Computed values

- PdAg2Sn4 (R-3m): r2SCAN density of states within about 0.2 eV of the Fermi energy 0.425 states/eV per atom
- PbGe2C (P3m1), on the lattice of SnGe2C: rev-vdW-DF2 density of states within about 0.2 eV of the Fermi energy 0.368 states/eV per atom
- Ti4MoCN2 (P-6m2): mBEEF density of states within about 0.2 eV of the Fermi energy 0.531 states/eV per atom
- Sc4Co2NiZn (R-3m): r2SCAN density of states within about 0.2 eV of the Fermi energy 0.661 states/eV per atom